Zn2SnGeAs4 (100) surface (I-4), film thickness 8.6 Å / BEEF-vdW (remark: doubtful: it includes the strain energy of another functional's geometry) / surface energy 0.75 J/m2
Co3NiCu3 (100) surface (I4mm), film thickness 3.7 Å / PBEsol / surface energy 2.45 J/m2
MgPtCu4 (F-43m), neutral Cu vacancy, 24-atom cell / HSE06 / density of states within about 0.4 eV of the Fermi level 0.267 states/eV per atom
MnFeNi6 (P4/mmm) / LDA / density of states within about 0.4 eV of the Fermi level 0.976 states/eV per atom / spin polarisation near the Fermi level -12.46 % / largest spin moment on one atom 2.959 μB
Ba3SiCl2 (100) surface (Immm), film thickness 4.7 Å / HSE06 (remark: doubtful: it includes the strain energy of another functional's geometry) / surface energy 0.44 J/m2
Al4NP3 (11-20) surface (R3m), film thickness 7.4 Å / optB88-vdW / ionization energy 5.82 eV
MgAg3 (0001) surface (P6_3/mmc), film thickness 7.1 Å / HSE06 / calculated band gap 0.00 eV
Sr2Ti2AsSbOF2 (100) surface (I4mm), film thickness 8.1 Å / r2SCAN / electron affinity 2.45 eV
α-MoB2, Na on the Mo site, substitution level 1/18 / PBEsol / density of states within about 0.4 eV of the Fermi level 0.462 states/eV per atom
Fr2RbNbTe4 (I-42m), neutral antisite Rb on the Fr sublattice, 32-site supercell, all Δμ = 0 relative to the elemental phases / PBEsol / formation energy -0.03 eV
Ni5Cu6 (100) surface (C2/m), film thickness 12.2 Å / r2SCAN / surface energy 2.51 J/m2
rutile VO2 (P42/mnm), W substituting for V, 12.5% W / PBEsol / density of states within about 0.4 eV of the Fermi level 0.496 states/eV per atom / spin polarisation near the Fermi level 66.60 % / net spin moment of the cell 8.865 μB / largest spin moment on one atom 1.258 μB